Calculated properties

optPBE-vdW predicts that orthorhombic Al1 In1 Zn1 Zr1 [Pmmm] has a volume of 18.9 Å³ per atom.